DD-PBE0 on HSE06 geometries gives an interstitial Fe atom in c-Si (charge +1, spin 3/2, about C3v symmetry, nucleus: Si with 4 Si at 2.35 to 2.36 Å, 4.56 Å from the atom with the most spin, mean of 3 alike) an integrated spin magnetization in the atom's Voronoi volume of 0.007 electrons. r2SCAN on HSE06 geometries gives Ti on C's site in C (Fd-3m) (charge -1, spin 1/2, about D2d symmetry, nucleus: C with 4 C at 1.54 Å, 4.36 Å from the atom with the most spin, mean of 8 alike) an integrated spin magnetization in the atom's Voronoi volume of 0.002 electrons. HSE06 gives a N-site vacancy in orthorhombic Si2N2O (Cmc21) (charge +2, spin 1/2, about C1 symmetry, nucleus: Si with 1 O at 1.67 Å and 3 N at 1.71 to 1.72 Å, 5.17 Å from the atom with the most spin) (remark: this charge is never the stable one) an integrated spin magnetization in the atom's Voronoi volume of 0.004 electrons, an integrated s spin density inside the atomic PAW sphere of 0.001 electrons, a local p-channel spin population (PAW-sphere projection) of 0.003 electrons and a d-orbital spin population in the atom's PAW sphere of 0.001 electrons. DD-PBE0 on HSE06 geometries gives Mg on Si's site in β-Si3N4 (P63/m) (charge 0, spin 1, about Cs symmetry, nucleus: Si with 4 N at 1.72 to 1.74 Å, 1.74 Å from the atom with the most spin) an integrated spin magnetization in the atom's Voronoi volume of 0.001 electrons. HSE06 predicts that an interstitial Fe atom in m-HfO2 (charge +3, spin 3/2, about Ci symmetry, nucleus: Fe with 4 O at 1.81 to 1.85 Å and 2 Hf at 2.58 to 2.59 Å, part of the defect and with the most spin) has an integrated spin magnetization in the atom's Voronoi volume of 2.795 electrons, an integrated s spin density inside the atomic PAW sphere of 0.037 electrons, a local p-channel spin population (PAW-sphere projection) of 0.023 electrons and a d-orbital spin population in the atom's PAW sphere of 2.712 electrons. PBEsol on HSE06 geometries predicts that Cr replacing Si in 4H-SiC (P63mc) (4H polytype, charge -2, spin 2, on the quasi-cubic site of Si, about C3v symmetry, nucleus: Si with 4 C at 1.81 to 1.90 Å, 3.08 Å from the atom with the most spin, mean of 6 alike) has an integrated spin magnetization in the atom's Voronoi volume of 0.043 electrons. PBEsol on HSE06 geometries gives a pair made of a Si-site vacancy and an interstitial H atom in zinc-blende Si0.5Ge0.5 (an ordered alloy, charge -1, spin 1, about C3v symmetry, nucleus: Ge with 4 Si at 2.40 Å, 4.06 Å from the atom with the most spin, mean of 3 alike) an integrated spin magnetization in the atom's Voronoi volume of 0.024 electrons. r2SCAN on HSE06 geometries gives a vacancy of Ge next to interstitial F in diamond-cubic Ge (Fd-3m) (at the measured lattice, charge -2, spin 1/2, about C1 symmetry, nucleus: Ge with 4 Ge at 2.46 to 2.52 Å, 2.52 Å from the atom with the most spin) (remark: probably depends on the cell's size; sensitive to the k-mesh) an integrated spin magnetization in the atom's Voronoi volume of 0.055 electrons. r2SCAN on HSE06 geometries gives interstitial H next to interstitial O in α-quartz SiO2 (P3221) (charge 0, spin 1/2, about C1 symmetry, nucleus: Si with 4 O at 1.60 to 1.61 Å, 2.9 Å from the atom with the most spin) an integrated spin magnetization in the atom's Voronoi volume of -0.001 electrons. HSE06 gives Fe on Zr's site in monoclinic ZrO2 (P21/c) (charge -1, spin 5/2, about C1 symmetry, nucleus: Fe with 6 O at 1.96 to 2.34 Å, part of the defect and with the most spin) an integrated spin magnetization in the atom's Voronoi volume of 4.309 electrons, an integrated s spin density inside the atomic PAW sphere of 0.013 electrons, a local p-channel spin population (PAW-sphere projection) of 0.024 electrons and a d-orbital spin population in the atom's PAW sphere of 4.219 electrons. HSE06 predicts that an O-site vacancy in tetragonal HfSiO4 (I41/amd) (charge -1, spin 1/2, about Cs symmetry, nucleus: Hf with 7 O at 2.14 to 2.76 Å, with the most spin) (remark: this charge is never the stable one) has an integrated spin magnetization in the atom's Voronoi volume of 0.390 electrons, an integrated s spin density inside the atomic PAW sphere of 0.002 electrons, a local p-channel spin population (PAW-sphere projection) of 0.003 electrons and a d-orbital spin population in the atom's PAW sphere of 0.323 electrons. r2SCAN on HSE06 geometries gives O on As's site next to a vacancy of Ga in zinc-blende GaAs (F-43m) (charge -1, spin 1/2, about Cs symmetry, nucleus: Ga with 4 As at 2.43 to 2.48 Å, 2.43 Å from the atom with the most spin, mean of 2 alike) an integrated spin magnetization in the atom's Voronoi volume of 0.008 electrons. DD-PBE0 on HSE06 geometries gives Cu replacing Al in sapphire (Al2O3) (charge 0, spin 1, about C3 symmetry, nucleus: Cu with 6 O at 1.93 to 2.00 Å, part of the defect and with the most spin) an integrated spin magnetization in the atom's Voronoi volume of 1.127 electrons. r2SCAN on HSE06 geometries predicts that Ga replacing Sn in cassiterite (SnO2) (charge +1, spin 1, about C2v symmetry, nucleus: Sn with 6 O at 2.02 to 2.19 Å, 2.19 Å from the atom with the most spin, mean of 2 alike) has an integrated spin magnetization in the atom's Voronoi volume of -0.007 electrons. HSE06 predicts that a P-site vacancy in zinc-blende GaP (F-43m) (charge +2, spin 1/2, about C3v symmetry, nucleus: Ga with 3 P at 2.31 Å, 4.32 Å from the atom with the most spin) (remark: this charge is never the stable one) has an integrated spin magnetization in the atom's Voronoi volume of 0.149 electrons, an integrated s spin density inside the atomic PAW sphere of 0.004 electrons, a local p-channel spin population (PAW-sphere projection) of 0.058 electrons and a d-orbital spin population in the atom's PAW sphere of 0.002 electrons. HSE06 gives Cu replacing Ti in tetragonal SrTiO3 (I4/mcm) (charge -2, spin 1/2, about C1 symmetry, nucleus: Ti with 6 O at 1.86 to 2.06 Å, 3.84 Å from the atom with the most spin, mean of 2 alike) (remark: some of the distortion may be the host's own) an integrated spin magnetization in the atom's Voronoi volume of 0.012 electrons, an integrated s spin density inside the atomic PAW sphere of 0.002 electrons, a local p-channel spin population (PAW-sphere projection) of 0.003 electrons and a d-orbital spin population in the atom's PAW sphere of 0.013 electrons.